Q: What does r2SCAN+rVV10 give for a slab model of the monoclinic ZrO$_2$ (100) surface (P21/c, free-standing, 6 cation layers) (with 2 × (O added as a peroxide) on each face per 28 Å² cell) (remark: not checked against measurements)?
A: The surface formation energy (mean of both faces, relative to the crystal and free O2 at 0 K) is 2.20 J m-2, the E$_{form}$ from bulk monoclinic P21/c and free molecular O$_2$ at 0 K is 634.8 meV per cation, the surface peroxide formation energy E$_f$ per extra O atom (bare slab reference, O$_2$ reservoir, negative if favorable) is 0.218 eV, the absolute vacuum-level difference between the two surfaces is 0.01 eV and the shift in bulk-based ionization potential from the bare-slab value (averaged over both surfaces) is 1.34 eV.

Q: What does r2SCAN+rVV10 give for a slab model of the monoclinic HfO$_2$ ($\bar{1}$11) surface (P21/c, free-standing, 5 cation layers) (1×2 cell, bare) (remark: not checked against measurements)?
A: The surface formation energy (mean of both faces) is 1.50 J m-2, the relative energy ΔE referenced to monoclinic P21/c bulk is 409.0 meV per cation and the absolute vacuum-level difference between the two surfaces is 0.00 eV.

Q: What does r2SCAN on r2SCAN+rVV10 geometries give for an unsupported (100) nanosheet comprising 8 cationic layers of t-Hf$_{0.5}$Zr$_{0.5}$O$_2$ (P42/nmc) (indexed on a 3.6 × 3.6 × 5.2 Å cell, Hf and Zr in alternate planes, with 3 × (O replaced by 2 F) on each face per 37 Å² cell) (remark: not checked against measurements; it may have no barrier to the lower form; only metastable)?
A: The surface formation energy (mean of both faces, relative to the crystal and free HF and H2O at 0 K) is -0.94 J m-2, the formation energy relative to bulk monoclinic P21/c and gas-phase HF and H$_2$O at 0 K is -158.9 meV per cation and the absolute vacuum-level difference between the two surfaces is 0.65 eV.

Q: What does r2SCAN+rVV10 give for anatase TiO$_2$ (100) (bulk I41/amd, free-standing slab, 8 cation layers) (2×1 cell, with 4 H2O taken up on each face per 72 Å² cell) (remark: this method missed its lab check)?
A: The surface formation energy (mean of both faces, relative to the crystal and free H2O at 0 K) is -0.02 J m-2 and the energy of adsorption on the initially bare film, per H$_2$O (negative when energetically favoured) is -1.108 eV.